Within HSE06 on r2SCAN geometries, Y-substituted InP (F-43m, In-site dopant fraction 6.25%, dopant concentration 1.2×10²¹ cm⁻³) (ordered neutral dopants, r2SCAN+rVV10 lattice parameters of the pristine host, spin-orbit coupling neglected) (remark: not checked against measurements) is found to have a band velocity relative to the undoped band's (corrected for the array's band folding, conduction band, at the level that one electron per dopant would reach) of 0.96, a spectral weight kept by the unfolded band (conduction band, at the level that one electron per dopant would reach) of 79 %, a share of the band on Y (conduction band, at the level that one electron per dopant would reach) of 4.7 % and a share of the band on the replaced atom before doping (conduction band, at the level that one electron per dopant would reach) of 3.5 %.
An O atom (of a hydroxyl; neighbours Zn at 1.95 Å (which has 4 O), In at 2.26 Å (5 O), In at 2.47 Å (7 O); H at 0.972 Å; 0.97 Å from the defect) at interstitial H (charge -1; as a hydroxyl; nearest metals Zn at 2.6 Å, In at 2.8 Å, Ga at 2.8 Å, In at 2.8 Å and Zn at 2.9 Å) in amorphous multicomponent oxide with In, Ga and Zn cations in a mole ratio of 3:1:2 was studied in r2SCAN ΔSCF (remark: a learned potential made the glass; it may ionize in a larger cell; metals trap two of the electrons, and in HSE06 such forms are almost never as stable as charge +1; without the cell's charged background, about 0.2 eV higher per unit of positive charge), where its core-level O 1s binding-energy shift (relative to its element's mean in the defect-free film) equals 0.59 eV.